Simulation summary

UO2Br (Cmcm), two-dimensional crystal, 2 layers thick | rVV10 | ionisation energy 5.79 eV
Pt3NiO8 (R-3m), sheet, 2 layers | HISS | ionisation energy 9.29 eV
(010) HPbOI surface (Pnma), film thickness 8.3 Å | sX-LDA | ionisation energy 5.85 eV
Tl2HgSnTe4 (I-42m), (100) surface, 4.2 Å film | DFT (r2SCAN) | ionisation energy 5.26 eV
KGaH2 (Cmcm), (001) surface, 18.0 Å film | DFT (r2SCAN) | ionisation energy 2.76 eV
(010) GaAl2Sb3 surface (Cc), film thickness 13.0 Å | hybrid DFT (HSE06) | ionisation energy 5.13 eV
InSbSe (Cm), two-dimensional crystal, number of layers: 1 | HSE03 (remark: doubtful) | ionisation energy 5.52 eV
InSb3STe5 (Cm), two-dimensional crystal, number of layers: 1 | vdW-DF3-opt2 (remark: doubtful) | ionisation energy 5.28 eV